Task: estimate the RPBE on r2SCAN+rVV10 geometries result for Cu adatom on a free-standing 1H-WSe₂ monolayer with two neighbouring V_Se2 column vacancies, top and bottom Se missing in each (remark: not checked against measurements; leaving the opening costs more).
Answer: energy barrier for passing through the monolayer from the landing site 1.56 eV

Q: What does RPBE-D3(0) on r2SCAN+rVV10 geometries give for one Si atom on free-standing graphene with a single C vacancy (remark: r2SCAN+rVV10 missed the one such barrier measured; only between two bound sites, not for getting free; partly strain, at r2SCAN+rVV10's lattice constant)?
A: The energy barrier for passing through the sheet from the landing site is 1.29 eV.

Q: What does HSE06+rVV10 on r2SCAN+rVV10 geometries give for one In atom on a free-standing h-BN monolayer with a four-atom vacancy (one B atom plus its three nearest neighbors removed) (remark: not checked against measurements)?
A: The energy barrier for passing through the monolayer from the landing site is 2.78 eV.

Task: estimate the rev-vdW-DF2 on r2SCAN+rVV10 geometries result for one Ni atom on free-standing pristine graphene (remark: not checked against measurements).
Answer: energy barrier for passing through the monolayer from the landing site 8.19 eV

Task: estimate the rev-vdW-DF2 on r2SCAN+rVV10 geometries result for one Pt atom on free-standing graphene with a Stone-Wales defect (remark: not checked against measurements; assumes that the spin changes freely).
Answer: energy barrier for passing through the monolayer from the landing site 4.11 eV

Task: estimate the r2SCAN+rVV10 result for one Cu atom on free-standing graphene with a Stone-Wales defect (remark: not checked against measurements).
Answer: energy barrier for passing through the monolayer from the landing site 4.32 eV

Task: estimate the rev-vdW-DF2 on r2SCAN+rVV10 geometries result for one gallium atom on free-standing monolayer 1H-MoS₂ with a vacancy of one molybdenum and three of its sulfur neighbours (cut from the upper face) (remark: not checked against measurements; a trap on the path costs more to leave; from below, a trap on the path costs more to leave; leaving the opening costs more).
Answer: ΔE‡ for downward passage through the sheet, relative to the landing site on the upper face 0.21 eV and through-layer migration barrier for an atom landing on the lower face, relative to its landing site 0.21 eV

Task: estimate the RPBE on r2SCAN+rVV10 geometries result for Fe (single atom) / free-standing pristine 1L InSe (remark: not checked against measurements; may not be converged; a trap on the path costs more to leave; assumes that the spin changes freely).
Answer: energy barrier for passing through the monolayer from the landing site 0.36 eV

Task: estimate the r2SCAN+rVV10 result for one W atom on free-standing monolayer 1H-MoS2 with two S vacancies, one in each face and as close as they can be, at 6% biaxial tension (remark: not checked against measurements).
Answer: energy barrier for passing through the monolayer from the landing site 1.23 eV

Task: estimate the r2SCAN+rVV10 result for one Co atom on a free-standing octahedral (1T) ZrS₂ monolayer missing one S atom from its upper face (remark: not checked against measurements; assumes that the spin changes freely).
Answer: ΔE‡ for downward passage through the sheet, relative to the landing site on the upper face 1.35 eV and through-layer migration barrier for an atom landing on the lower face, relative to its landing site 2.20 eV

Task: estimate the RPBE on r2SCAN+rVV10 geometries result for single Ni atom on free-standing ML 1T-TiS₂ with a top-bottom S vacancy pair at the shortest possible separation (remark: not checked against measurements; the empty opening is metastable; a trap on the path costs more to leave).
Answer: energy barrier for passing through the monolayer from the landing site 0.99 eV

Q: What does rev-vdW-DF2 on r2SCAN+rVV10 geometries give for single Ca atom on S-deficient freestanding monolayer 1H-WS₂, one S atom removed from the top surface (remark: not checked against measurements; assumes that the spin changes freely)?
A: The ΔE‡ for downward passage through the sheet, relative to the landing site on the upper face is 8.40 eV and the through-layer migration barrier for an atom landing on the lower face, relative to its landing site is 7.13 eV.

Task: estimate the HSE06+rVV10 on r2SCAN+rVV10 geometries result for free-standing defect-free graphene with one Ti adatom, at 6% biaxial tensile strain (remark: not checked against measurements).
Answer: energy barrier for passing through the monolayer from the landing site 4.64 eV

Q: What does rev-vdW-DF2 on r2SCAN+rVV10 geometries give for Au single atom + 21.8° 5/7 tilt GB (N-N bonds) in free-standing h-BN monolayer (remark: not checked against measurements)?
A: The ΔE‡ for downward passage through the sheet, relative to the landing site on the upper face is 3.73 eV and the through-layer migration barrier for an atom landing on the lower face, relative to its landing site is 3.82 eV.

Q: What does rev-vdW-DF2 on r2SCAN+rVV10 geometries give for Bi (single atom) / free-standing pristine 1L GaS (remark: not checked against measurements; assumes that the spin changes freely)?
A: The energy barrier for passing through the monolayer from the landing site is 3.02 eV.

Q: What does r2SCAN+rVV10 give for one Pb atom on free-standing monolayer 1H-MoSe2 with one Se vacancy in the upper face (remark: not checked against measurements)?
A: The ΔE‡ for downward passage through the sheet, relative to the landing site on the upper face is 6.55 eV and the through-layer migration barrier for an atom landing on the lower face, relative to its landing site is 4.44 eV.

Q: What does r2SCAN+rVV10 give for one Na atom on a free-standing 1H-MoSe₂ sheet with an isolated Mo vacancy (remark: not checked against measurements; leaving the opening costs more)?
A: The energy barrier for passing through the monolayer from the landing site is 0.91 eV and the penetration barrier through the sheet from the most stable site is 1.08 eV.

Task: estimate the r2SCAN+rVV10 result for Sb single atom + 21.8° 5/7 tilt GB (B-B bonds) in free-standing h-BN monolayer (remark: not checked against measurements).
Answer: ΔE‡ for downward passage through the sheet, relative to the landing site on the upper face 6.15 eV and through-layer migration barrier for an atom landing on the lower face, relative to its landing site 6.15 eV

Task: estimate the r2SCAN+rVV10 result for single Na atom on free-standing ML 1T-TiS₂ with a top-bottom S vacancy pair at the shortest possible separation (remark: not checked against measurements; the empty opening is metastable; assumes that the spin changes freely).
Answer: energy barrier for passing through the monolayer from the landing site 2.08 eV

Task: estimate the RPBE on r2SCAN+rVV10 geometries result for K single atom + 21.8° 5/7 tilt GB (N-N bonds) in free-standing h-BN monolayer (remark: not checked against measurements).
Answer: ΔE‡ for downward passage through the sheet, relative to the landing site on the upper face 6.77 eV, through-layer migration barrier for an atom landing on the lower face, relative to its landing site 6.84 eV and penetration barrier through the sheet from the most stable site 7.01 eV

Q: What does HSE06+rVV10 on r2SCAN+rVV10 geometries give for a single Sn atom on freestanding graphene with a four-atom vacancy (one C atom and its three neighbours missing) (remark: not checked against measurements; a lower path may be missing; leaving the opening costs more)?
A: The energy barrier for passing through the monolayer from the landing site is 1.46 eV.

Q: What does rev-vdW-DF2 on r2SCAN+rVV10 geometries give for one Bi atom on free-standing graphene with a four-atom hole (one C and its three neighbours) whose 6 rim atoms each carry one H (remark: not checked against measurements)?
A: The energy barrier for passing through the monolayer from the landing site is 1.19 eV and the penetration barrier through the sheet from the most stable site is 1.37 eV.

Task: estimate the rev-vdW-DF2 on r2SCAN+rVV10 geometries result for isolated Li atom on free-standing monolayer 1H-MoS₂ with one ring bounded by three vacant S columns (remark: not checked against measurements).
Answer: energy barrier for passing through the monolayer from the landing site 2.61 eV

Q: What does RPBE on r2SCAN+rVV10 geometries give for single W atom on Se-deficient freestanding monolayer 1H-WSe₂, one Se atom removed from the top surface (remark: not checked against measurements; from below, a trap on the path costs more to leave; assumes that the spin changes freely)?
A: The ΔE‡ for downward passage through the sheet, relative to the landing site on the upper face is 3.64 eV and the through-layer migration barrier for an atom landing on the lower face, relative to its landing site is 0.39 eV.